Simulation summary

| compound | case | theory | transition-state interatomic distance of the Si–In bond made in the reaction [Å] | transition-state interatomic distance of the Si–Sb bond made in the reaction [Å] | TS bond length of the Si–Si bond that is cleaved [Å] | lower bound on the magnitude of the imaginary frequency at the transition state [1/cm] |
|---|---|---|---|---|---|---|
| clean InSb(110) | reaction Si2H6(g) → SiH3* + SiH3* (dissociative adsorption; SiH3 goes to the In atom and SiH3 to the Sb atom) at two bonded surface atoms (bare In and bare Sb), 1.80 nm² cell | r2SCAN+rVV10 | 2.82 | 2.73 | 2.68 | 313 |